Task: estimate the r2SCAN meta-GGA result for La2MgIrO6 in No. 148.
Answer: electric field gradient (EFG) Vzz at iridium nuclei -26.0 ×10²¹ V/m², quadrupole asymmetry parameter for iridium 0.87, magnitude of e²qQ/h at the Ir site 513 MHz and Ir NQR frequency ν_NQR (highest line) 287 MHz

Task: estimate the r2SCAN meta-GGA result for A-site-ordered perovskite PrCu3Mn4O12.
Answer: Curie point with 4f moments omitted 299 K, mean-field ordering temperature excluding 4f moments 340 K, θCW without 4f moments 340 K, magnon energy bandwidth 87 meV, spin stiffness D 333 meV Å² and exchange constant A 6.8 pJ/m

Task: estimate the r2SCAN+SOC result for holes in 27R-carborundum.
Answer: thermopower at 600 K for a doping level of 1e+20 cm⁻³ 297 uV/K and thermopower at 600 K for a doping level of 1e+21 cm⁻³ 120 uV/K

Task: estimate the r2SCAN with HSE06 band edges result for the point defect V_O in RbBaScSi3O9 in No. 14 (crystallographic site 4e, x/a = 0.1, y/b = 0.71, z/c = 0.0) (remark: further charges may be stable).
Answer: charge-state transition level (+2/0) referenced to the VBM 3.45 eV and charge-state transition level (+2/0) under the CBM 3.05 eV

Q: What does r2SCAN meta-GGA give for InP (100) covered by PtSn2?
A: The interface energy is 0.75 J m-2.

Q: What does r2SCAN meta-GGA give for Ti8Mo2Os in No. 12?
A: The electric field gradient (EFG) Vzz at osmium nuclei is 8.28 ×10²¹ V/m² and the quadrupole asymmetry parameter for osmium is 0.59.

Task: estimate the r2SCAN with HSE06 band edges result for the point defect V_O in R-niobia (lattice site 4i, frac. coords [0.15, 0, 0.51]) (remark: further charges may be stable).
Answer: charge-state transition level (+2/+1) under the CBM 0.32 eV

Task: estimate the r2SCAN meta-GGA result for La4Mg3Al in P4/mmm.
Answer: crystal binding energy relative to isolated atoms 3.25 eV atom⁻¹, density of states at the Fermi level 0.82 per eV per atom, unrenormalized Sommerfeld coefficient γ0 15.44 mJ/(mol K²) and D_calc 4.46 g/cm^3